First-principles data

r²SCAN gives the neutral V_Ti defect in Ti₂Cr₂C₃N (R3̄m) (32-atom supercell) a density of states within about 0.4 eV of the Fermi level of 0.367 states/eV per atom, a spin polarisation near the Fermi level of 39.44 %, a net spin moment of the cell of 12.16 μB and a largest spin moment on one atom of 1.855 μB. HSE gives a (110)-oriented surface of MgIr₄ (I4/m) (4.3 Å slab) a work function of 4.79 eV. GGA-PBEsol predicts that a (100)-oriented surface of zinc diphosphide (ZnP₂) (Pna2₁) (9.2 Å slab) has a surface energy of 0.62 J/m². LDA gives HfZr₃Ir₄Sn₄ (Pm) (remark: doubtful: it includes the strain energy of another functional's geometry) a formation energy of -0.58 eV per atom. HISS gives the (100) surface of Ta5W (Cmmm) (13.8 Å film) a work function of 5.04 eV. BLYP gives a (001)-oriented surface of ScBi₃S₆ (P2₁/m) (11.0 Å slab) (remark: doubtful: it includes the strain energy of another functional's geometry) a surface energy of 0.12 J/m². r²SCAN predicts that the Pd_Zr defect in cubic zirconium nitride (1 of 16 replaced) (remark: doubtful) has a substitution energy of 4.57 eV. HSE gives a (100)-oriented surface of Sr₂Ca₂Mg (I4/mmm) (4.2 Å slab) a work function of 2.83 eV. GGA-PBEsol gives the neutral V_Rb defect in Rb₂PtH₆ (Fm3̄m) (36-atom supercell) a net spin moment of the cell of 0.999 μB and a largest spin moment on one atom of 0.048 μB. HSE gives the neutral V_O defect in SrMgIrO₆ (P312) (27-atom simulation cell, with respect to the elemental phases) (remark: doubtful: it includes the strain energy of another functional's geometry) a formation energy of -0.32 eV. GGA-PBEsol gives Mn2Fe2NiPd2 (I4mm) a magnetic moment of 1.37 μB per atom. r2SCAN+rVV10 predicts that Ni substituting for Cu in Cu2CdSnSe3Te (Cm) (12.5% Ni) (remark: doubtful: the moment doesn't fit the electron count, so bands are partly filled on this k-mesh) has a net spin moment of the cell of 1.166 μB and a largest spin moment on one atom of 0.938 μB. LDA gives a sheet of Ga₄Se₃S (C2/m) (3L) (remark: doubtful) an ionization energy of 5.41 eV. GGA-PBEsol predicts that P substituting for O (site 4 of 5) in RbLaW2O8 (C2/m) (1 in 16) has a net spin moment of the cell of 1 μB. HSE03 predicts that a (110)-oriented surface of Mn₃Pt₂Ni₅ (Pmmm) (8.4 Å slab) has a density of states within about 0.2 eV of the Fermi level of 0.300 states/eV per atom, a spin polarisation near the Fermi level of -43.74 % and a largest spin moment on one atom of 4.213 μB. TM gives the (11-20) surface of Ba4N2HBr (R-3m) (6.0 Å film) a calculated smallest direct gap of 0.747 eV. HSE gives a neutral Ga vacancy in MgLaPd2Ga (I-4m2) (25-atom cell, from the pure elements) (remark: doubtful: it includes the strain energy of another functional's geometry) a formation energy of 1.49 eV. r²SCAN gives KYTe₄ (P4/nbm) a volume of 34.5 Å³ per atom. r²SCAN predicts that the (11-20) surface of HfZr2TiN4 (P3m1) (6.2 Å film) has a work function of 3.82 eV. GGA-PBEsol gives Sn₄SO₇ (R3) an onset of strong absorption (10 per μm) of 2.688 eV, a reflectance at 589 nm of 21.21 %, a refractive index at 589 nm of 2.664, a refractive index at 193 nm of 2.340 and an extinction coefficient at 193 nm of 1.002. GGA-PBEsol predicts that the neutral V_Ge defect (site 6 of 7) in SnGe₇SeTe₇ (P1) (32-atom simulation cell, with respect to the elemental phases) has a formation energy of 0.56 eV. LDA gives the (101) surface of FeRh2Al3 (P4/mmm) (8.3 Å film) a density of states within about 0.2 eV of the Fermi level of 0.596 states/eV per atom, a spin polarisation near the Fermi level of -41.95 % and a largest spin moment on one atom of 1.360 μB. LDA gives the neutral V_In defect in Zr₄InC₂Se (P6̄m2) (32-atom supercell) a density of states within about 0.4 eV of the Fermi level of 0.362 states/eV per atom. r²SCAN predicts that Li substituting for Ag in Ca4MgAg (P4/mmm) (1 in 4) has a density of states within about 0.4 eV of the Fermi level of 0.866 states/eV per atom. PET-OMat-S (machine-learned potential) predicts that the (11-20) surface of Hf2ZrNbN3 (R3m) (4.8 Å film) has a surface energy of 1.92 J/m². MACE-MPA-0+D3(BJ) (machine-learned potential) gives the Ir_Te defect in hexagonal gallium telluride (1 of 16 replaced) a substitution energy of 2.62 eV. HSE predicts that the (11-20) surface of MgSn2As2 (R-3m) (6.1 Å film) has a calculated smallest direct gap of 1.071 eV. r²SCAN predicts that La3Rh2C2N3 (I4/mmm) has a density of states within about 0.4 eV of the Fermi level of 0.265 states/eV per atom. r2SCAN+SOC gives the Hf_Mo defect (site 1 of 2) in molybdenum mononitride (MoN) (P31c) (1 of 24 replaced) a density of states within about 0.4 eV of the Fermi level of 0.382 states/eV per atom. MACE-MPA-0 (machine-learned potential) gives Ba₂Cu₂Cd₂S₅ (C2/m) a lowest optical phonon at the zone centre (negative if imaginary) of 39.47 cm⁻¹. r²SCAN predicts that the neutral Oᵢ defect in Ba₂CuO₂F₂ (I4/mmm) (35-atom supercell) has a density of states within about 0.4 eV of the Fermi level of 0.153 states/eV per atom. r²SCAN predicts that the neutral V_Ni defect in TiCo₂Ni (P4/mmm) (32-atom simulation cell, with respect to the elemental phases) (remark: doubtful) has a formation energy of 2.07 eV.